crystal, space group, functional, remark, result
Hg2InAlI4, P1, HSE06 hybrid DFT, -, calculated energy gap 2.56 eV
Ti4MoS5Se5, P3m1, rVV10, without LO-TO splitting, maximum zone-center phonon frequency (no LO-TO splitting) 362 cm⁻¹